Simulation summary

[r2SCAN] rhombohedral barium nickel germanide (BaNiGe2) [R-3m]: atomic volume = 22.0 Å^3/atom
[LDA] tetragonal yttrium zirconium oxide (Y2ZrO2) [I4/mmm]: atomic volume = 20.4 Å^3/atom
[rigid-ion Morse (force field)] orthorhombic aluminum titanium oxide (Al2TiO5) [Pnnm], biaxially strained by +1% in the (010) plane: atomic volume = 11.9 Å^3/atom
[AM05] rhombohedral strontium palladium oxide (SrPd4O8) [R-3m], biaxially strained by -1.5% in the (0001) plane: atomic volume = 14.7 Å^3/atom
[PBEsol] trigonal copper zinc oxide (CuZnO2) [P3m1], uniaxial [1-100] strain of -2%: atomic volume = 11.4 Å^3/atom
[rVV10] tetragonal manganese cobalt germanide (Mn2CoGe) [P4/mmm], biaxially strained by -3% in the (001) plane: atomic volume = 11.9 Å^3/atom
[rev-vdW-DF2] trigonal VSn2S5Se [P3m1]: atomic volume = 21.7 Å^3/atom
[r2SCAN] monoclinic barium antimonide (BaSb3) [P2_1/c], 2 GPa: atomic volume = 34.9 Å^3/atom
[PET-OMat-S (machine-learned potential)] monoclinic V-Pt compound V5Pt7 [C2/m]: atomic volume = 14.5 Å^3/atom
[PBEsol] orthorhombic tantalum phosphide (TaP) [Cmcm]: atomic volume = 14.9 Å^3/atom
[PET-OMat-S (machine-learned potential)] InB3P3As [Cm]: atomic volume = 15.6 Å^3/atom
[PBEsol] CoAg7 [I4/mmm]: atomic volume = 16.0 Å^3/atom